Calculated properties

Formula, Symmetry, Case, Theory, Result
Pd3TaTeSe7, Pm, +2.4% uniaxial strain along [001], mBEEF, density of states within about 0.4 eV of the Fermi level 0.360 states/eV per atom
Cs2NaSbF6, Fm-3m, -, HSE, calculated band gap 5.49 eV
Ti4Mn3Rh, P4/mmm, -, rSCAN, density of states within about 0.2 eV of the Fermi level 0.794 states/eV per atom
Ti4CrMoPt2, P4/mmm, on the lattice of Ti4CrMoCo2, r²SCAN, mean distance to the nearest neighbour 2.627 Å; mean distance from the Pt site to its 8 nearest neighbours 2.701 Å